First-principles data

r2SCAN meta-GGA predicts that an O atom (bonded to 2 In and 1 Ga; 3.62 Å from the defect) at interstitial H (charge +1; as a hydroxyl; nearest metals Ga at 2.6 Å, Zn at 2.7 Å, In at 2.7 Å, In at 3.0 Å and In at 3.0 Å) in melt-quenched amorphous InGaZnO₄ (quench rate 270 K/ps) (remark: such values missed their lab check; a learned potential made the glass; includes a lasting rearrangement of the glass) has a C_Q (e²qQ/h) of ¹⁷O of 5.68 MHz and a quadrupolar asymmetry parameter ηQ of 0.23.
DD-PBE0 gives H_i defect in amorphous In-Zn oxide, cation ratio In:Zn = 1:5 (mean over sites) (remark: a learned potential made the glass; not checked against measurements) a smallest single-jump barrier for the proton to move to another O, charge +1 of 0.66 eV.
r2SCAN+rVV10 gives isolated nickel atom on a free-standing hexagonal BN monolayer with a single boron vacancy (remark: this method missed its lab check) an E_sheet + E_free atom − E_sheet+atom at the most stable site of 8.03 eV, a saddle-point energy for permeation relative to the free atom of -7.20 eV, a most favorable site energy measured from bulk nickel of -3.18 eV, an E_f of the penetration transition state (μ_Ni = bulk Ni) of -2.35 eV, an energy relative to an adatom on the pristine sheet at its deepest site of -7.37 eV and a transition-state energy for passing through the sheet, relative to an adatom on the pristine sheet of -6.54 eV.
LAK on r2SCAN geometries gives an O atom (bonded to 1 In and 3 Zn; 2.96 Å from the defect) at an O vacancy holding one H (charge +1; as H on metal; the missing O was bonded to 1 In, 1 Ga and 2 Zn; nearest metals Ga at 1.7 Å, Zn at 2.1 Å, In at 2.5 Å, Zn at 2.8 Å and Zn at 3.5 Å) in amorphous phase of In-Ga-Zn-O with 4:2:3 cation stoichiometry (remark: such values missed their lab check; a learned potential made the glass) a C_Q (e²qQ/h) of ¹⁷O of 1.84 MHz.
HSE06-D3(BJ)//r2SCAN+rVV10 predicts that the etch reaction MgO(s) + 2 Htfac(g) → Mg(tfac)2(g) + H2O(g) (tfac = trifluoroacetylacetonate) of MgO in its bulk form (space group Fm-3m) (remark: only r2SCAN+rVV10 has a lab check's verdict) has an overall reaction energy, normalised to the number of atoms removed of 0.43 eV.
DFT-LDA gives polar orthorhombic (Pca21) ZrO2 with La on 6.25% of the cation sites and Ta on 6.25% of the cation sites ((001) film at +2% biaxial strain, one quasi-random Zr28La2Ta2O64 cell, single domain, axis 1 the long one and 3 along the polarization as counted from fluorite) (remark: not checked against measurements) a C44 of 79 GPa, a C55 of 70 GPa and a C66 of 100 GPa.
transition-state theory on rev-vdW-DF2//r2SCAN+rVV10 predicts that the reaction O-H* + benzaldehyde → O-(benzaldehyde·H)* on amorphous HfO₂ with 6.7 OH per 100 Å² of surface (1.19 nm² cell, gas at 10 Pa) (remark: this method missed its lab check on sticking probabilities; one patch of a glass that a learned potential made; the product can fall back, so it assumes a further step that takes 1 s; with estimated vibrations) has a log10(net TOF / s⁻¹) at 150 °C, without competing reactions of -8.7, a log10(net TOF / s⁻¹) at 250 °C, without competing reactions of -9.9, a log10(net TOF / s⁻¹) at 350 °C, without competing reactions of -10.7 and a log10(net TOF / s⁻¹) at 450 °C, without competing reactions of -11.2.
transition-state theory on ωB97M-V//r2SCAN+rVV10 predicts that the reaction OctPO3H2 → C8H18O3P* + H* (by O-H scission, opening one of the surface's Si-N bonds; OctPO3H2 = octylphosphonic acid) on amorphous Si₃N₄ with 4.3×10¹⁴ cm⁻² NH₂ and 4.3×10¹⁴ cm⁻² NH (2.33 nm² cell, gas at 10 Pa) (remark: r2SCAN+rVV10 missed its lab check on sticking probabilities; a higher saddle may lie on the way; its edge-sharing tetrahedra may be unusually reactive; one patch of a glass that a learned potential made; the product can fall back, so it assumes a further step that takes 1 s; the slab has a lower form) has a log10(net TOF / s⁻¹) at 150 °C, without competing reactions of 2.9, a log10(net TOF / s⁻¹) at 250 °C, without competing reactions of 2.0, a log10(net TOF / s⁻¹) at 350 °C, without competing reactions of -0.9 and a log10(net TOF / s⁻¹) at 450 °C, without competing reactions of -3.1.
r2SCAN molecular dynamics predicts that the recoil ejection of Au from the surface of bare Au(111) surface (kick along the outward normal to the Au atom, which has 9 Au-Au bonds to the surface and is outermost, 0.87 nm² cell at 0 K, one trajectory after a recoil of 4.587 eV) has a ΔPE at 24.65 fs of 0.23 eV, a ΔPE at 51.46 fs of 0.76 eV, a ΔPE at 75.64 fs of 1.38 eV, a ΔPE at 108.41 fs of 2.20 eV, a ΔPE at 144.41 fs of 2.94 eV and a ΔPE at 192.41 fs of 3.60 eV.
r2SCAN meta-GGA predicts that the F-H pair (Fᵢ–Hᵢ) in α-GaN (charge 0, Cs symmetry, local vibrational mode: the 8th highest of 8, mainly a stretch of Ga-F, in a phonon gap) (remark: its lab check passed, but had no case like this) has a harmonic vibrational wavenumber of 417 cm^-1.
r2SCAN+rVV10 gives the reaction [C6H6N]* + Mo(C6H6)2 → [C6H6N]Mo(C6H6)* + C6H6 at a full inhibitor layer of aniline (bound by aniline + OH* → C6H6N* + H2O; 4.5 per nm²), less one molecule per cell, on amorphous Al₂O₃ with 7.2 OH per 100 Å² of surface (1.11 nm² cell) (remark: not checked against measurements; from a constrained structure, not a true saddle; one patch of a glass that a learned potential made; the slab has a lower form; the true top may be higher) a surface reaction barrier starting from the adsorbed state of 2.60 eV.
r2SCAN+rVV10 gives the reaction O-H* + AlEt3 → O-AlEt2* + C2H6 (AlEt3 = triethylaluminium) at a full inhibitor layer of (dimethylamino)trimethylsilane (bound by SiMe3(NMe2) + H* → SiC3H9* + C2H7N; 2.8 per nm²) on amorphous SiO₂ with 4.1 OH per 100 Å² of surface (1.45 nm² cell) (remark: one patch of a glass that a learned potential made; the slab has a lower form) a q_Bader of the reacting O atom at the transition state of -1.53 e, a q_Bader of the reacting H atom at the transition state of 0.48 e, a q_Bader of the reacting Al atom at the transition state of 2.42 e and a q_Bader of the reacting C atom at the transition state of -0.57 e.
ωB97X-D3(BJ) predicts that gaseous La(iPrCp)2⁺ (singlet, rearranged, cation of: bis(isopropylcyclopentadienyl)lanthanum) has a Hirshfeld charge q(La) of 0.74 e.
RPBE-D3//r2SCAN+rVV10 predicts that Si(OEt)4 adsorbed on bare anatase TiO2(101) (coverage 0.52 per nm², intact) (remark: not checked against measurements; at best metastable, as a reacted form is lower in r2SCAN+rVV10) has a binding energy to the surface (negative if bound) of -1.53 eV.
DD-PBE0 predicts that one added water molecule (whole or as two hydroxyls) in amorphous In-Ga-Zn oxide (In:Ga:Zn = 2:1:1) (at a site beside a void where it rests at charge 0 as two hydroxyls, with O bonded to Zn at 2.06 Å, In at 2.11 Å, and O bonded to Ga at 1.85 Å, Zn at 2.04 Å, Fermi level at the conduction band minimum, against water vapour) (remark: a learned potential made the glass; not checked against measurements, and a related check on crystals missed; without dispersion; one site in one model) has an E_f (q = 0) of -1.20 eV.
harmonic transition-state theory on RPBE//rev-vdW-DF2 predicts that the reaction SiBr2Cl2* → SiBrCl2* + Br* on Si-terminated tetragonal MoSi2(112) has a base-10 logarithm of the per-site reverse rate constant in s⁻¹ at 300 °C and unit coverages of -6.4 and a log10 of the reactive uptake coefficient per gas-surface collision at T = 300 °C of -12.7.
r2SCAN on r2SCAN+rVV10 geometries predicts that the reaction Si-O + H2 → Si-H + H-O of one molecule with one Si-O bond in amorphous SiOCN containing 11 atomic percent hydrogen (modeled as Si₄₀O₄₀N₁₈C₁₀H₁₄) (at one 1.66 Å bond picked for a low product, with the attacked Si bonded to 2 O, 1 N and 1 C, and the leaving O to 2 Si at an angle of 172° to the bond) (remark: not checked against measurements; the glass is a bond-switching model) has an E(pre-reaction complex) − E(empty glass) − E(free molecule) of 0.14 eV.
r2SCAN meta-GGA gives an O vacancy near the interface of SiO2 on 4H-SiC(1-100) (4.6 Å into the amorphous SiO2 from interface 2, at a site bonded to 2 Si, Fermi level at the VBM of 4H-SiC, against O2 molecules) (remark: one site in one model; not converged with the cell's size; not checked against measurements) an E_f (q = +2) of 3.80 eV.
binary-encounter-Bethe (BEB) theory on Hartree-Fock orbitals with an ωB97M-V threshold predicts that gaseous HfEt(NMe2)2 (name: bis(dimethylamido)(ethyl)hafnium) (remark: not checked against measurements; Hartree-Fock's electronic state may differ from DFT's) has a peak total electron-impact ionisation cross-section of 26.3 Å² and an electron energy E_max at peak ionization cross section of 72 eV.
vdW-DF2 predicts that the HfCl₄ adsorption complex on clean Cu(110) (coverage 0.93 per nm², intact) has a shortest adsorbate–surface Hf–Cu distance of 2.85 Å.
LC-ωPBE gives threefold-coordinated Si atom bonded to two Si and one O, close to the SiO₂/Si(001) interface (1.2 Å into the Si from interface 1, total charge 0, reaction: Si• + H2O → Si-OH + H) (remark: one path at one site in one model; the released atom ends up bonded, not free; an end point may not be fully relaxed; not checked against measurements) a formation energy of the final state from the neutral dangling bond and gas-phase H₂O of -0.83 eV.
TASK on r2SCAN geometries gives crystalline GaAs (F-43m) containing 6.25 Zn_Ga impurities per hundred Ga sites (1.4×10²¹ cm⁻³) (periodic array of neutral dopants, at the undoped r2SCAN lattice, no spin-orbit coupling) (remark: not checked against measurements) a valence band maximum relative to the Fermi level in the undoped crystal with the same hole density and a uniform neutralising background of 0.362 eV.
transition-state theory on HSE06-D3(BJ)//r2SCAN+rVV10 predicts that the reaction GeH4(g) → GeH3* + H* (dissociative adsorption) at the two atoms of one dimer (bare Ge and bare Ge) on clean Ge₀.₈₇₅Sn₀.₁₂₅(001)-(2×1), coherently strained to the Ge lattice constant (−1.9%) (2.56 nm² cell) (remark: r2SCAN+rVV10 missed its lab check on barriers; one random arrangement of the alloy) has a log10(rate/s⁻¹) per free site from the gas at 1 Torr, 300 °C of 0.8, a log10(rate/s⁻¹) per free site from the gas at 1 Torr, 400 °C of 1.1, a log10(rate/s⁻¹) per free site from the gas at 1 Torr, 500 °C of 1.4, a log10(k/s⁻¹) from the adsorbed state at 300 °C of 6.4, a log10(k/s⁻¹) from the adsorbed state at 400 °C of 7.3 and a log10(k/s⁻¹) from the adsorbed state at 500 °C of 7.9.
r2SCAN+rVV10 predicts that monoclinic (P21/c) ZrO2 with Y on 6.25% of the cation sites, Si on 3.12% of the cation sites and compensating vacancies on 1.56% of the O sites (stress-free, one quasi-random Zr29Y2SiO63 cell) (remark: not checked against measurements) has a BH of 195 GPa and a polycrystalline shear modulus in the Hill approximation of 74 GPa.